Calculated properties

1. BiSc2O3F3 (P31m): r²SCAN+rVV10 magnetization M 0.00 μB per atom